Calculated properties

compound, case, theory, remark, anion vertical detachment energy (the anion is in loosely held pieces) [eV]
gaseous InMe3(NHMe2), name: (dimethylamine)trimethylindium, PBE0-D3(BJ)//ωB97X-D3(BJ), not checked against measurements; the ion is at best metastable, 1.11
gaseous GaH3(SMe2), name: (dimethyl sulfide)trihydridogallium, B2GP-PLYP-D3(BJ)//ωB97X-D3(BJ), not checked against measurements; the ion is at best metastable, 1.09